{"formula": "PdPt", "sg": "P-6m2", "xc": "DFT-r2SCAN", "density of states within about 0.2 eV of the Fermi level [states/eV per atom]": 1.850, "mean Fermi velocity [10⁵ m/s]": 3.041, "Drude plasma energy (mean over directions) [eV]": 6.642, "Drude plasma energy (in the basal plane) [eV]": 7.455, "Drude plasma energy (along c) [eV]": 4.605, "resistivity times mean free path, ρλ (mean over directions) [10⁻¹⁶ Ω m²]": 5.098}